Within r2SCAN, CuS3SeSn2 in R-3m is found to have a unscreened plasma energy of free electrons of 3.10 eV, a least unscreened plasma energy over polarisations of 2.81 eV, a lowest plasmon of 0.99 eV, a width of clear window above plasmon of 0.23 eV, a sunlight absorbed by an opaque piece of 68 % and a daylight through a 10 nm film of 52 %.
Within r2SCAN, CuNi2Ti in Pmmn is found to have an absorption of a small sphere in water (400 to 700 nm) of 11 μm²/μm³ and an absorption of a small sphere in water (700 to 1350 nm) of 4.0 μm²/μm³.